When Cs₂EuCl₄ in I4/mmm is calculated with r²SCAN+rVV10, the magnetization M is 1.0 μB/atom.
When Ba₂Sr₄Bi₃F₂ in I4/mmm is calculated with r²SCAN+rVV10, the magnitude of CQ(Sr) is 27.7 MHz, the highest-frequency Sr NQR line is 4.60 MHz, the electric field gradient (EFG) Vzz at fluorine nuclei is -1.86 ×10²¹ V/m² and the (Vxx − Vyy)/Vzz at the F site is 0.00.
When Sc3As2 in Pnma is calculated with r²SCAN, the CIELAB lightness is 64, the a* is -2, the colour coordinate b* is -7 and the metric chroma C*ab is 7.
We ran r²SCAN+rVV10 on Cm2PoS2 in P-3m1 and found that its Cm–S nearest-neighbor distance is 2.75 Å and its Cm–Po nearest-neighbor distance is 3.39 Å.